reaction MoF5* + SiI3* → MoF4* + SiFI3* on the Si-terminated Mo5Si3(110) surface / rev-vdW-DF2 (remark: this method missed its lab check; the top lies below the separated reactants or products) / Ea relative to separately adsorbed reactants: 0.95 eV
(Be, Hf) co-doped layered hexagonal GaN with 12.5% Be and 12.5% Hf on the cation sites, layers held flat, zero pressure, one Ga36Be6Hf6N48 SQS / r2SCAN+rVV10 / average Bader charge of Ga: 1.68 e / average Bader charge of Hf: 2.36 e / average Bader charge of Be: 1.74 e / average Bader charge of N: -1.78 e
In-Ga-O in the amorphous phase (In:Ga at. ratio 1:5), O atom (bonded to 3 Ga; 2.98 Å from the defect) at an O vacancy holding one H (charge -1; as H on metal; the missing O was bonded to 3 Ga; nearest metals Ga at 1.9 Å, Ga at 2.1 Å, Ga at 2.2 Å, Ga at 3.2 Å and Ga at 3.3 Å) / r²SCAN (remark: such values missed their lab check; a learned potential made the glass; metals trap two of the electrons, and in HSE06 such forms are almost never as stable as charge +1) / C_Q (e²qQ/h) of ¹⁷O: 4.30 MHz / ηQ: 0.56
rutile TiO2, complex formed by F substituting for O and F substituting for O, charge 0, spin 1, about C2 symmetry, nucleus: O with 3 Ti at 1.87 to 2.02 Å, 2.02 Å from the atom with the most spin, mean of 2 alike / HSE / smallest-magnitude principal value of the ¹⁷O hyperfine tensor: 0.43 MHz / intermediate-magnitude principal value of the ¹⁷O hyperfine tensor: 3.93 MHz / ¹⁷O A-tensor eigenvalue of largest magnitude: 4.82 MHz / core contribution to the ¹⁷O Fermi contact term: -0.60 MHz
β-Si3N4(0001) carrying 6.0 nm⁻² NH2 and 6.0 nm⁻² NH, NH2-to-Cl exchanged at 6.0 nm⁻², one impact of a neutral 50 eV Ar atom, incident along the surface normal, on a trajectory passing 0.08 Å from the H atom 0.7 Å above the top and 0.49 Å from the N atom 0.1 Å below the top, substrate at 0 K / r²SCAN (remark: not checked against measurements; a longer run might end differently; one trajectory, not a mean) / energy of the relaxed post-impact slab and all outgoing species at rest, relative to the initial slab plus the isolated projectile: 10.26 eV
bilayer of PtSSe (Se-Pt-S from the bottom) on PtSSe (S-Pt-Se from the bottom) sliding from AbC AbC to AbC BcA stacking, bottom-up stacking notation, uppercase anions / rev-vdW-DF2 (remark: not checked against measurements; sensitive to the choice of valence shells) / AbC AbC stacking interlayer binding energy: 19.99 meV/Å^2 / ΔE_slide out of AbC AbC stacking: 29.77 meV per unit cell / sliding barrier per area out of AbC AbC stacking: 2.612 meV/Å^2 / interlayer sliding barrier out of the AbC BcA stacking: 12.51 meV per unit cell / max. interlayer shear stress τ_max leaving AbC AbC stacking order: 645 MPa
ligand swap between SiHCl3 and Si(CH3)3(N(CH3)2) in the gas phase, forming SiHCl2N(CH3)2 + SiCl(CH3)3 / transition-state theory with Eckart tunneling on PBE0-D3(BJ)//ωB97X-D3(BJ) (remark: not checked against measurements; part of the path wasn't followed, so the barrier may be higher) / log₁₀[k∞(100 °C)/(cm³ molec⁻¹ s⁻¹)]: -29.6 / log₁₀[k∞(200 °C)/(cm³ molec⁻¹ s⁻¹)]: -26.9 / log₁₀[k∞(300 °C)/(cm³ molec⁻¹ s⁻¹)]: -25.2 / log₁₀[k∞(400 °C)/(cm³ molec⁻¹ s⁻¹)]: -23.9
clean (111) surface of silver, band of the antisymmetric deformation of CH3 bonded to Si (mixed with the antisymmetric deformation of CH3 bonded to N; 6 modes per cell) at the reacting site after the step SiMe3(NMe2) → SiMe3* + NMe2*, A_cell = 1.2 nm² / r2SCAN+rVV10 (remark: such values missed their lab check in r2SCAN+rVV10; the product may have lower forms) / harmonic band position averaged over modes with intensities as weights: 1435 cm⁻¹ / harmonic wavenumber after deuteration (H → D): 1036 cm⁻¹
oxidative addition RhCl3(g) + PH3(g) → RhH(PH2)Cl3(g) / ωB97X-D3(BJ) (remark: a ground state's spin is unsure; a species has a lower, rearranged form; the bond is only partly broken in the product) / ΔSr(T = 298 K, P = 1 bar): -145.4 J/(mol K) / ZPE correction to ΔH_rxn: 5.5 kJ mol⁻¹
2H-AlN, complex formed by Y substituting for Al and Ca substituting for Al, charge +1, spin 1, about Cs symmetry, nucleus: Y with 5 N at 2.13 to 2.96 Å, part of the defect, 4.67 Å from the atom with the most spin / PBEsol on HSE06 geometries / Voronoi atomic spin population ρ: 0.008 electrons
(111) face of bare aluminum, ordered monolayer of the phosphonic acid C8H19O3P (R-PO(OH)2 → RPO3* + H2, R = octyl), 1-molecule cell, 4.84 molecules/nm² / optB88-vdW on rev-vdW-DF2 geometries (remark: this kind of calculation missed its lab check; such changes were mostly too negative; noisy by about 0.05 eV; a thicker slab binds a little more weakly; the molecules pull a cation off the surface, and may etch it) / work function change upon coating: -1.76 eV
monoclinic Al7BN8 in Cm, Ce substituting for Al, atomically ordered alloy, substitution at the 4b Wyckoff site, 4 neighbouring N atoms, average site–N distance 1.90 Å / r²SCAN / Ce–N nearest-neighbour bond length for charge -1: 2.23 Å / distance of the Ce atom from the lattice site, charge -1: 0.25 Å / Ce–N nearest-neighbour bond length for charge -2: 2.26 Å / distance of the Ce atom from the lattice site, charge -2: 0.23 Å
quartz-type GeO2, complex formed by interstitial H and interstitial H, charge +1, spin 1/2, about C1 symmetry, nucleus: Ge with 4 O at 1.73 to 1.74 Å, 3.3 Å from the atom with the most spin / PBEsol on HSE06 geometries (remark: this charge is never the stable one) / nuclear quadrupole coupling constant CQ of ⁷³Ge: 8.83 MHz / Voronoi atomic spin population ρ: 0.017 electrons
a Si dangling bond (backed by three O) near the interface of SiO2 on Si0.75Ge0.25(110) strained to Si, 4.3 Å into the amorphous SiO2 from interface 2, total charge 0, reaction: Si-H + HCl → Si-Cl + H2 / r2SCAN+rVV10 + transition-state theory with a kT/h prefactor (remark: one path at one site in one model; the reactants have a lower arrangement; not checked against measurements) / log10(kf/s⁻¹) with zero-point energy correction at 125 °C: 1.4 / log10(kf/s⁻¹) with zero-point energy correction at 400 °C: 6.3
vapor-phase conversion of HfH2(CH3O)2 and BH3 into HfH3(CH3O) and BH2OCH3 by exchange of ligands / r2SCAN-D4//ωB97X-D3(BJ) (remark: not checked against measurements) / heat of reaction ΔH at 298 K: 51.2 kJ mol⁻¹
amorphous SiOCN with 11% H (modelled as Si40O40N18C10H14), reaction Si-O + HCl → Si-Cl + H-O of one molecule with one Si-O bond, at one 1.63 Å bond picked for a low transition state and for a low product, with the attacked Si bonded to 4 O, and the leaving O to 2 Si at an angle of 144° to the bond / r2SCAN on r2SCAN+rVV10 geometries (remark: the same calculation in r2SCAN+rVV10 missed its lab check on reaction energies; the glass is a bond-switching model) / energy of reaction from the separated gas molecule and glass, negative when energetically favored: -0.09 eV